Formula  Symmetry  Functional  Result
GeTe  Pnma  r2SCAN+rVV10  elastic constant (C11) 37.0 GPa; elastic constant (C12) 3.9 GPa; elastic constant (C13) 13.1 GPa; elastic constant (C22) 83.3 GPa; elastic constant (C23) 35.1 GPa; elastic constant (C33) 28.9 GPa
La2Ni2Zn  Immm  r²SCAN  elastic constant (C11) 118 GPa; elastic constant (C12) 53.2 GPa; elastic constant (C13) 63.6 GPa; elastic constant (C22) 103 GPa; elastic constant (C23) 57.7 GPa; elastic constant (C33) 104 GPa
Al4La3Zn2  C2/m  r²SCAN  elastic constant (C11) 110 GPa; elastic constant (C12) 38.7 GPa; elastic constant (C13) 21.7 GPa; elastic constant (C22) 144 GPa; elastic constant (C23) 31.4 GPa; elastic constant (C33) 124 GPa
IrNi4Pt3  C2/m  r²SCAN  elastic constant (C46) 11.9 GPa
C4ZnZr6  Cmcm  r²SCAN  elastic constant (C11) 335 GPa; elastic constant (C12) 108 GPa; elastic constant (C13) 90.0 GPa; elastic constant (C22) 321 GPa; elastic constant (C23) 101 GPa; elastic constant (C33) 296 GPa
AgCu2S4Si  I-42m  r²SCAN  elastic constant (C11) 100 GPa; elastic constant (C12) 75.8 GPa; elastic constant (C13) 67.7 GPa; elastic constant (C33) 93.4 GPa; elastic constant (C44) 30.7 GPa; elastic constant (C66) 38.4 GPa
InPt4Zn3  I4/mmm  r²SCAN  elastic constant (C11) 263 GPa; elastic constant (C12) 159 GPa; elastic constant (C13) 153 GPa; elastic constant (C33) 253 GPa; elastic constant (C44) 70.1 GPa; elastic constant (C66) 105 GPa
B20Na3  Cmmm  r²SCAN  elastic constant (C11) 359 GPa; elastic constant (C12) 127 GPa; elastic constant (C13) 14.5 GPa; elastic constant (C22) 339 GPa; elastic constant (C23) 11.1 GPa; elastic constant (C33) 355 GPa
Ti2Zn9Zr  R-3m  r²SCAN  elastic constant (C11) 199 GPa; elastic constant (C12) 77.5 GPa; elastic constant (C13) 72.0 GPa; elastic constant (C33) 204 GPa; elastic constant (C44) 80.2 GPa; elastic constant (C14) 2.0 GPa
Mn3O6Ti  P1  r2SCAN+U  elastic constant (C11) 255 GPa; elastic constant (C12) 105 GPa; elastic constant (C13) 108 GPa; elastic constant (C22) 234 GPa; elastic constant (C23) 83.7 GPa; elastic constant (C33) 224 GPa
HfS4Ti  P2/m  r2SCAN+rVV10  elastic constant (C11) 155 GPa; elastic constant (C12) 29.8 GPa; elastic constant (C13) 9.0 GPa; elastic constant (C22) 154 GPa; elastic constant (C23) 8.9 GPa; elastic constant (C33) 39.3 GPa
BaCuSTe2Y  Cmcm  r2SCAN+rVV10  elastic constant (C44) 33.9 GPa; elastic constant (C55) 27.9 GPa; elastic constant (C66) 38.6 GPa
C4H12N6O3  P-1  r2SCAN+rVV10  elastic constant (C45) 1.3 GPa; elastic constant (C46) 0.7 GPa; elastic constant (C56) 1.8 GPa
Magnéli phase O11Ti6  -  r2SCAN+U  elastic constant (C45) -12.9 GPa; elastic constant (C46) -8.3 GPa; elastic constant (C56) -8.4 GPa
Al2Mg5  Ibam  r²SCAN  elastic constant (C44) 25.3 GPa; elastic constant (C55) 31.0 GPa; elastic constant (C66) 22.7 GPa
C2PTa4Zn  P-6m2  r²SCAN  elastic constant (C11) 383 GPa; elastic constant (C12) 108 GPa; elastic constant (C13) 138 GPa; elastic constant (C33) 331 GPa; elastic constant (C44) 156 GPa